Calculated properties

We ran transition-state theory on rev-vdW-DF2//r2SCAN+rVV10 on the reaction SiCl4 → SiCl3* + Cl* (dissociative adsorption) on bare Ge(100) with asymmetric dimers in a p(2×2) arrangement (surface cell area 1.28 nm²) (remark: r2SCAN+rVV10 missed its lab check on barriers) and found that its log10 of the gas-surface reaction rate in s⁻¹ per free site at a reactant gas pressure of 1 Torr and 100 °C is 0.3, its log10 of the gas-surface reaction rate in s⁻¹ per free site at a reactant gas pressure of 1 Torr and 200 °C is 0.5, its log10 of the gas-surface reaction rate in s⁻¹ per free site at a reactant gas pressure of 1 Torr and 300 °C is 0.7, its log10 of the gas-surface reaction rate in s⁻¹ per free site at a reactant gas pressure of 1 Torr and 400 °C is 0.9, its log k (base 10, s⁻¹) referenced to the adsorbed state, T = 100 °C is 6.7 and its log k (base 10, s⁻¹) referenced to the adsorbed state, T = 200 °C is 7.8.

When the etch step (*Ge)(*Si)GeCl2 + Cl(g) → (*Ge)GeCl3 + *Si• (Cl• breaking the Ge-Si back bond, from the Ge side; once the site has reacted with 1 Cl2) on Si0.5Ge0.5(100)-(2×1), with one Cl on each dimer atom (at a site where one Ge atom starts bonded to Cl at 2.18, Cl at 2.27, Si at 2.44, Ge at 2.53 Å, 1.22 nm² cell) is calculated with transition-state theory on HSE06-D3(BJ)//r2SCAN+rVV10 (remark: this method missed its lab check on barriers; includes the strain of a crowded layer; one random arrangement of the alloy; semilocal DFT tends to lower or remove radicals' barriers; the path was followed in a higher electronic state; the saddle may be that of another motion; without the halogen atom's spin-orbit coupling), the log10 of the rate of passing over the activation barrier in s⁻¹ per available site, gas reactant at 1 Torr, 25 °C is 4.2, the log10 of the rate of passing over the activation barrier in s⁻¹ per available site, gas reactant at 1 Torr, 250 °C is 4.2 and the log10 of the rate of passing over the activation barrier in s⁻¹ per available site, gas reactant at 1 Torr, 600 °C is 4.3.

When the reaction O-SnMe3* + H2O → O-SnMe2(OH)* + CH4 (co-reactant's ligand exchange; following O-H* + SnMe4 → O-SnMe3* + CH4; the grafted Sn is bonded to one O of the surface) on α-cristobalite SiO2(101) surface with 4.9 single silanol groups/nm² (1.63 nm² surface cell) is calculated with transition-state theory on HSE06-D3(BJ)//r2SCAN+rVV10 with a CCSD(T) cluster correction (remark: r2SCAN+rVV10 missed its lab check on barriers), the log10 of the pseudo-first-order rate constant (s⁻¹) for reaction of a free site with the gas at 1 Torr and 100 °C is -12.1, the log10 of the pseudo-first-order rate constant (s⁻¹) for reaction of a free site with the gas at 1 Torr and 200 °C is -9.1, the log10 of the pseudo-first-order rate constant (s⁻¹) for reaction of a free site with the gas at 1 Torr and 300 °C is -7.1, the log10 of the pseudo-first-order rate constant (s⁻¹) for reaction of a free site with the gas at 1 Torr and 400 °C is -5.7, the decadic logarithm of the unimolecular rate constant (s⁻¹) for reaction of the adsorbed complex at 100 °C is -9.3 and the decadic logarithm of the unimolecular rate constant (s⁻¹) for reaction of the adsorbed complex at 200 °C is -4.6.

When the etch step CCl4(g) → CCl3 (on 1 Sr) + Cl (on 2 Sr), where the CCl3 is held only through its Cl, with no bond from its C to the surface (CCl4 breaking its C-Cl bond) on (001)-oriented tetragonal SrTiO3 with a clean SrO-terminated surface (surface unit cell of 1.21 nm²) is calculated with transition-state theory on RPBE//r2SCAN+rVV10 (remark: not checked against measurements; a structure isn't fully relaxed; the path was followed in a higher electronic state), the log10 of the rate of passing over the activation barrier in s⁻¹ per available site, gas reactant at 1 Torr, 25 °C is -15.8, the log10 of the rate of passing over the activation barrier in s⁻¹ per available site, gas reactant at 1 Torr, 250 °C is -7.9 and the log10 of the rate of passing over the activation barrier in s⁻¹ per available site, gas reactant at 1 Torr, 600 °C is -3.6.

When the reaction Cr(CO)6 → Cr(CO)5* + CO (neutral ligand's displacement) on β-Si3N4(0001) surface with 6.0 NH2/nm² and 6.0 NH/nm² (surface cell area 1.50 nm²) is calculated with transition-state theory on r2SCAN+rVV10 (remark: not checked against measurements), the log10 of the gas-surface reaction rate in s⁻¹ per free site at a reactant gas pressure of 1 Torr and 100 °C is -14.4, the log10 of the gas-surface reaction rate in s⁻¹ per free site at a reactant gas pressure of 1 Torr and 200 °C is -11.0, the log10 of the gas-surface reaction rate in s⁻¹ per free site at a reactant gas pressure of 1 Torr and 300 °C is -8.8, the log10 of the gas-surface reaction rate in s⁻¹ per free site at a reactant gas pressure of 1 Torr and 400 °C is -7.2, the log k (base 10, s⁻¹) referenced to the adsorbed state, T = 100 °C is -8.1 and the log k (base 10, s⁻¹) referenced to the adsorbed state, T = 200 °C is -3.6.

When the reaction Si2H6(g) → SiH3* + SiH3* (dissociative adsorption; SiH3 goes to the Al adatom and SiH3 to the Al rest atom) at an adatom and the nearest rest atom (bare Al and bare Al) on bare AlN(0001) with a (2×2) Al adatom reconstruction (1.00 nm² surface cell) is calculated with transition-state theory on r2SCAN+rVV10 (remark: this method missed its lab check on barriers; one fragment hasn't reached its own site; the saddle may be that of another motion), the log10 of the pseudo-first-order rate constant (s⁻¹) for reaction of a free site with the gas at 1 Torr and 1100 °C is 4.1, the log10 of the pseudo-first-order rate constant (s⁻¹) for reaction of a free site with the gas at 1 Torr and 1350 °C is 3.8, the log10 of the pseudo-first-order rate constant (s⁻¹) for reaction of a free site with the gas at 1 Torr and 1600 °C is 3.6, the decadic logarithm of the unimolecular rate constant (s⁻¹) for reaction of the adsorbed complex at 1100 °C is 11.9, the decadic logarithm of the unimolecular rate constant (s⁻¹) for reaction of the adsorbed complex at 1350 °C is 12.0 and the decadic logarithm of the unimolecular rate constant (s⁻¹) for reaction of the adsorbed complex at 1600 °C is 12.0.

We ran transition-state theory on rev-vdW-DF2//r2SCAN+rVV10 on the etch step (*C)3Si• + CHF3(g) → (*C)3SiF + CHF2(g) (the dangling bond taking F from CHF3) on H-covered 4H-SiC(0001) with one adatom bound to each topmost Si (0.98 nm² supercell) (remark: r2SCAN+rVV10 missed its lab check on barriers; on the hexagonally stacked one of this polytype's two terraces; semilocal DFT tends to lower or remove radicals' barriers) and found that its log₁₀[r(1 Torr, 25 °C)/s⁻¹] for reaction from the gas phase (r per free site) is -8.4, its log₁₀[r(1 Torr, 250 °C)/s⁻¹] for reaction from the gas phase (r per free site) is -3.6, its log₁₀[r(1 Torr, 600 °C)/s⁻¹] for reaction from the gas phase (r per free site) is -0.7 and its decadic logarithm of the barrier-crossing rate constant in s⁻¹ from the adsorbed state at 25 °C is 0.0.

We ran transition-state theory on ωB97M-V//r2SCAN+rVV10 on the reaction O-SnBr3* + H2O → O-SnBr2(OH)* + HBr (co-reactant's ligand exchange; following O-H* + SnBr4 → O-SnBr3* + HBr; the grafted Sn is bonded to one O and one OH of the surface) on hydroxylated rutile SnO2 (110) surface with terminal and bridging OH densities of 4.7 and 4.7 nm⁻² respectively (surface cell area 1.29 nm²) (remark: r2SCAN+rVV10 missed its lab check on barriers; sensitive to the slab's thickness; the products lie above the transition state) and found that its log10 of the gas-surface reaction rate in s⁻¹ per free site at a reactant gas pressure of 1 Torr and 100 °C is -2.6, its log10 of the gas-surface reaction rate in s⁻¹ per free site at a reactant gas pressure of 1 Torr and 200 °C is -1.7, its log10 of the gas-surface reaction rate in s⁻¹ per free site at a reactant gas pressure of 1 Torr and 300 °C is -1.1, its log10 of the gas-surface reaction rate in s⁻¹ per free site at a reactant gas pressure of 1 Torr and 400 °C is -0.7, its log k (base 10, s⁻¹) referenced to the adsorbed state, T = 100 °C is 0.9 and its log k (base 10, s⁻¹) referenced to the adsorbed state, T = 200 °C is 3.3.

We ran transition-state theory on RPBE//r2SCAN+rVV10 on the etch step HF(g) → F (on 1 Zn) + H (on 1 S), with the surface's Zn-S parted (HF splitting its H-F bond, starting over Zn and S) on zb-ZnS(110), bare (surface unit cell of 1.22 nm²) (remark: not checked against measurements) and found that its log10 of the rate of passing over the activation barrier in s⁻¹ per available site, gas reactant at 1 Torr, 25 °C is -6.6, its log10 of the rate of passing over the activation barrier in s⁻¹ per available site, gas reactant at 1 Torr, 250 °C is -2.5, its log10 of the rate of passing over the activation barrier in s⁻¹ per available site, gas reactant at 1 Torr, 600 °C is -0.3, its common logarithm of the elementary-step rate constant in s⁻¹ at 25 °C, referenced to the adsorbed state is -0.2 and its common logarithm of the elementary-step rate constant in s⁻¹ at 250 °C, referenced to the adsorbed state is 5.3.

We ran transition-state theory on RPBE//r2SCAN+rVV10 on the ligand transfer F* + CH3COCl → Cl* + CH3COF, which hands Cl to a top Zn atom (originally bonded to 4 F and 1 O) on fluorinated w-ZnO(10-10) (11.9 F/nm²) (surface unit cell of 1.34 nm²) (remark: r2SCAN+rVV10 missed its lab check on barriers; a higher saddle may lie on the way; the barrier may be largely the molecule's release from another site; the surface is metastable, as it has a lower form) and found that its log10 of the rate of passing over the activation barrier in s⁻¹ per available site, gas reactant at 1 Torr, 150 °C is -11.8, its log10 of the rate of passing over the activation barrier in s⁻¹ per available site, gas reactant at 1 Torr, 250 °C is -9.4 and its log10 of the rate of passing over the activation barrier in s⁻¹ per available site, gas reactant at 1 Torr, 350 °C is -7.7.

We ran transition-state theory on rev-vdW-DF2//r2SCAN+rVV10 on the etch step Br2(g) → Br (on 1 Al) + Br (on 1 O), with the surface's O-Al formed (Br2 breaking its Br-Br bond) on clean (0001) face of α-phase Al2O3 (1.37 nm² supercell) (remark: not checked against measurements) and found that its log₁₀[r(1 Torr, 600 °C)/s⁻¹] for reaction from the gas phase (r per free site) is 3.8, its decadic logarithm of the barrier-crossing rate constant in s⁻¹ from the adsorbed state at 25 °C is 5.7, its decadic logarithm of the barrier-crossing rate constant in s⁻¹ from the adsorbed state at 250 °C is 8.6 and its decadic logarithm of the barrier-crossing rate constant in s⁻¹ from the adsorbed state at 600 °C is 10.1.

We ran transition-state theory on rev-vdW-DF2//r2SCAN+rVV10 on the reaction Ge2H6(g) → GeH3* + GeH3* (dissociative adsorption; GeH3 goes to the Ge atom and GeH3 to the P atom) at the two atoms of one dimer (bare Ge and bare P) on otherwise H-terminated Ge(001)-(2×1) (surface cell area 2.56 nm²) (remark: r2SCAN+rVV10 missed its lab check on barriers) and found that its log10 of the gas-surface reaction rate in s⁻¹ per free site at a reactant gas pressure of 1 Torr and 300 °C is -1.3, its log10 of the gas-surface reaction rate in s⁻¹ per free site at a reactant gas pressure of 1 Torr and 400 °C is -0.8, its log10 of the gas-surface reaction rate in s⁻¹ per free site at a reactant gas pressure of 1 Torr and 500 °C is -0.4, its log k (base 10, s⁻¹) referenced to the adsorbed state, T = 300 °C is 7.0, its log k (base 10, s⁻¹) referenced to the adsorbed state, T = 400 °C is 7.8 and its log k (base 10, s⁻¹) referenced to the adsorbed state, T = 500 °C is 8.4.

When the ligand transfer F* + TiCl4 → Cl* + TiFCl3, which hands Cl to a top Hf atom (originally bonded to 6 F; already with 1 Cl in place of as many F) on HfF4(100) (1.52 nm² cell) is calculated with transition-state theory on ωB97M-V//r2SCAN+rVV10 (remark: r2SCAN+rVV10 missed its lab check on barriers; a lower path may exist; the barrier may be largely the molecule's release from another site; the products lie above the transition state), the log10 of the rate of passing over the activation barrier in s⁻¹ per available site, gas reactant at 1 Torr, 150 °C is -1.2, the log10 of the rate of passing over the activation barrier in s⁻¹ per available site, gas reactant at 1 Torr, 250 °C is -0.8, the log10 of the rate of passing over the activation barrier in s⁻¹ per available site, gas reactant at 1 Torr, 350 °C is -0.6, the common logarithm of the elementary-step rate constant in s⁻¹ at 150 °C, referenced to the adsorbed state is 0.9, the common logarithm of the elementary-step rate constant in s⁻¹ at 250 °C, referenced to the adsorbed state is 3.2 and the common logarithm of the elementary-step rate constant in s⁻¹ at 350 °C, referenced to the adsorbed state is 4.9.

We ran transition-state theory on ωB97M-V//r2SCAN+rVV10 on the ligand transfer F* + SiCl3(CH3) → Cl* + SiFCl2(CH3), which hands Cl to a top Mg atom (originally bonded to 5 F) on MgF2(110) facet (surface unit cell of 1.58 nm²) (remark: r2SCAN+rVV10 missed its lab check on barriers) and found that its log10 of the rate of passing over the activation barrier in s⁻¹ per available site, gas reactant at 1 Torr, 150 °C is 0.8, its log10 of the rate of passing over the activation barrier in s⁻¹ per available site, gas reactant at 1 Torr, 250 °C is 0.7, its log10 of the rate of passing over the activation barrier in s⁻¹ per available site, gas reactant at 1 Torr, 350 °C is 0.7, its common logarithm of the elementary-step rate constant in s⁻¹ at 150 °C, referenced to the adsorbed state is 2.1, its common logarithm of the elementary-step rate constant in s⁻¹ at 250 °C, referenced to the adsorbed state is 4.0 and its common logarithm of the elementary-step rate constant in s⁻¹ at 350 °C, referenced to the adsorbed state is 5.3.

When the reaction H2(g) + Cl* → H* + HCl(g) (exchange with a surface group; the molecule's H atom bonds to the surface group's Cl atom, and the rest of the molecule stays on the surface) at a surface Ga atom on otherwise clean GaP(001)-2×4 with mixed dimers (a neighbouring P bears H, 2.36 nm² cell) is calculated with transition-state theory on RPBE//r2SCAN+rVV10 (remark: not checked against measurements), the log10 of the pseudo-first-order rate constant (s⁻¹) for reaction of a free site with the gas at 1 Torr and 400 °C is -7.5, the log10 of the pseudo-first-order rate constant (s⁻¹) for reaction of a free site with the gas at 1 Torr and 550 °C is -5.5 and the log10 of the pseudo-first-order rate constant (s⁻¹) for reaction of a free site with the gas at 1 Torr and 700 °C is -4.1.

When the reaction Si-H* + VCl4 → Si-VCl3* + HCl (ligand exchange on a hydrogen-ended surface) on H-covered Si(100)-(2×1) at 1 ML (one H per dimer atom) (surface cell area 1.18 nm²) is calculated with transition-state theory on RPBE//r2SCAN+rVV10 (remark: not checked against measurements), the log10 of the gas-surface reaction rate in s⁻¹ per free site at a reactant gas pressure of 1 Torr and 100 °C is -25.3, the log10 of the gas-surface reaction rate in s⁻¹ per free site at a reactant gas pressure of 1 Torr and 200 °C is -19.7, the log10 of the gas-surface reaction rate in s⁻¹ per free site at a reactant gas pressure of 1 Torr and 300 °C is -16.0 and the log10 of the gas-surface reaction rate in s⁻¹ per free site at a reactant gas pressure of 1 Torr and 400 °C is -13.4.

When the reaction AsH3(g) + CH3* → AsH2* + CH4(g) (exchange with a surface group; the molecule's H atom bonds to the surface group's C atom, and the rest of the molecule stays on the surface) at a surface In atom on otherwise clean InAs(110) surface (H bonded to a neighbouring As, A = 1.57 nm² per cell) is calculated with transition-state theory on HSE06-D3(BJ)//r2SCAN+rVV10 (remark: not checked against measurements), the log10 of the gas-surface reaction rate in s⁻¹ per free site at a reactant gas pressure of 1 Torr and 400 °C is 0.6, the log10 of the gas-surface reaction rate in s⁻¹ per free site at a reactant gas pressure of 1 Torr and 550 °C is 0.9, the log10 of the gas-surface reaction rate in s⁻¹ per free site at a reactant gas pressure of 1 Torr and 700 °C is 1.1, the log k (base 10, s⁻¹) referenced to the adsorbed state, T = 400 °C is 4.8, the log k (base 10, s⁻¹) referenced to the adsorbed state, T = 550 °C is 6.0 and the log k (base 10, s⁻¹) referenced to the adsorbed state, T = 700 °C is 6.9.

We ran transition-state theory on RPBE//r2SCAN+rVV10 on the reaction O-H* + ZnEt2 → O-ZnEt* + C2H6 (first ligand exchange) on a-HfO2 surface, OH coverage 6.7 nm⁻² (surface cell area 1.19 nm²) (remark: r2SCAN+rVV10 missed its lab check on barriers; one patch of a glass that a learned potential made) and found that its log10 of the gas-surface reaction rate in s⁻¹ per free site at a reactant gas pressure of 1 Torr and 100 °C is -10.7, its log10 of the gas-surface reaction rate in s⁻¹ per free site at a reactant gas pressure of 1 Torr and 200 °C is -8.5, its log10 of the gas-surface reaction rate in s⁻¹ per free site at a reactant gas pressure of 1 Torr and 300 °C is -7.0 and its log10 of the gas-surface reaction rate in s⁻¹ per free site at a reactant gas pressure of 1 Torr and 400 °C is -6.0.

When the reaction SiH2Cl2(g) + Cl* → H* + SiHCl3(g) (exchange with a surface group; the two bonds swap partners) at a surface Sn atom next to Ge on Cl-covered Ge(001)-2×1 (2.56 nm² cell) is calculated with transition-state theory on RPBE//r2SCAN+rVV10 (remark: not checked against measurements), the log10 of the gas-surface reaction rate in s⁻¹ per free site at a reactant gas pressure of 1 Torr and 300 °C is -16.1, the log10 of the gas-surface reaction rate in s⁻¹ per free site at a reactant gas pressure of 1 Torr and 400 °C is -13.5 and the log10 of the gas-surface reaction rate in s⁻¹ per free site at a reactant gas pressure of 1 Torr and 500 °C is -11.7.

When the etch step (*N)(*O)2SiF + HF(g) → (*N)(*O)SiF2 + *OH (HF breaking the Si-O back bond) on amorphous Si2N2O terminated with 1.7 NH2, 3.4 OH and 3.4 NH groups per nm² (reacting Si with initial Si–F 1.59 Å, Si–O 1.62 and 1.62 Å and Si–N 1.70 Å, 1.62 Å bond cleaved, 1.18 nm² supercell) is calculated with transition-state theory on HSE06-D3(BJ)//r2SCAN+rVV10 (remark: r2SCAN+rVV10 missed its lab check on barriers; a higher saddle may lie on the way; its edge-sharing tetrahedra may be unusually reactive; one patch of a glass that a learned potential made; one site of one small amorphous model; the surface is metastable, as it has a lower form), the log₁₀[r(1 Torr, 250 °C)/s⁻¹] for reaction from the gas phase (r per free site) is -1.8, the log₁₀[r(1 Torr, 600 °C)/s⁻¹] for reaction from the gas phase (r per free site) is 0.0, the decadic logarithm of the barrier-crossing rate constant in s⁻¹ from the adsorbed state at 25 °C is -7.1, the decadic logarithm of the barrier-crossing rate constant in s⁻¹ from the adsorbed state at 250 °C is 1.4 and the decadic logarithm of the barrier-crossing rate constant in s⁻¹ from the adsorbed state at 600 °C is 6.0.

When the etch step H2O2(g) → H2O (near the surface, with no covalent bond to it) + O (on a further C and a further H), with the surface's C-H parted (the first reaction of H2O2 near the C-C dimer bond of (*C)2(*CH)CH) on diamond(100)-(2×1):H, one H on each dimer atom (surface unit cell of 1.01 nm²) is calculated with transition-state theory on HSE06-D3(BJ)//r2SCAN+rVV10 (remark: r2SCAN+rVV10 missed its lab check on barriers; another bond may react more easily), the log10 of the rate of passing over the activation barrier in s⁻¹ per available site, gas reactant at 1 Torr, 25 °C is -21.5, the log10 of the rate of passing over the activation barrier in s⁻¹ per available site, gas reactant at 1 Torr, 250 °C is -10.8, the log10 of the rate of passing over the activation barrier in s⁻¹ per available site, gas reactant at 1 Torr, 600 °C is -4.8 and the common logarithm of the elementary-step rate constant in s⁻¹ at 25 °C, referenced to the adsorbed state is -14.2.

When the reaction NH3 → NH2* + H* (dissociative adsorption) on unpassivated GaAs(110) surface (surface cell area 1.35 nm²) is calculated with transition-state theory on rev-vdW-DF2//r2SCAN+rVV10 (remark: r2SCAN+rVV10 missed its lab check on barriers), the log10 of the gas-surface reaction rate in s⁻¹ per free site at a reactant gas pressure of 1 Torr and 300 °C is -4.0, the log10 of the gas-surface reaction rate in s⁻¹ per free site at a reactant gas pressure of 1 Torr and 400 °C is -3.0, the log k (base 10, s⁻¹) referenced to the adsorbed state, T = 100 °C is -11.0, the log k (base 10, s⁻¹) referenced to the adsorbed state, T = 200 °C is -5.9, the log k (base 10, s⁻¹) referenced to the adsorbed state, T = 300 °C is -2.5 and the log k (base 10, s⁻¹) referenced to the adsorbed state, T = 400 °C is -0.1.